First-principles data

With DFT-r2SCAN, we obtain for the Rb_{i} defect in Sc2O3 (No. 167) (remark: with one Sc atom pushed out of its site, with the framework broken) an interstitial rubidium binding energy of -6.90 eV.